- chlorine-modified silicon (100) (starting surface: clean, p(2×2) asymmetric dimers, amount added: 3.4 atoms/nm²), recoil ejection of SiCl from the surface, entire SiCl fragment knocked perpendicularly away from the surface, initially held by 3 Si–Si bonds with its Si atom 1.94 Å lower than the highest atom, lateral cell area 1.18 nm², 0 K: r2SCAN meta-GGA mean length of its Si-Si bonds to the surface (before the kick) 2.37 Å, Si-Cl bond length within the group (before the kick) 2.06 Å, pre-recoil total Bader charge of the fragment -0.01 e